scalar-relativistic CCSD(T) run on O + La system (two neutral atoms in free space), collision: head-on, energy: CM frame, electronic state: lowest found (remark: not checked against measurements) finished: closest-approach distance at 1 eV = 1.353 Å, closest-approach distance at 3 eV = 1.321 Å, closest-approach distance at 10 eV = 1.237 Å, closest-approach distance at 30 eV = 1.105 Å, closest-approach distance at 100 eV = 0.913 Å, closest-approach distance at 300 eV = 0.701 Å
scalar-relativistic LDA run on an isolated pair of neutral Cr and Br atoms, lowest electronic state found, head-on collision, by centre-of-mass energy (remark: not checked against measurements) finished: closest-approach distance at 1000 eV = 0.554 Å, closest-approach distance at 3000 eV = 0.3866 Å
scalar-relativistic LDA run on N + Cu system (two neutral atoms in free space), collision: head-on, energy: CM frame, electronic state: lowest found (remark: not checked against measurements) finished: closest-approach distance at 1000 eV = 0.3693 Å, closest-approach distance at 3000 eV = 0.2287 Å
scalar-relativistic ωB97M-V run on F + Al system (two neutral atoms in free space), collision: head-on, energy: CM frame, electronic state: lowest found (remark: not checked against measurements) finished: closest-approach distance at 1000 eV = 0.3227 Å, closest-approach distance at 3000 eV = 0.1917 Å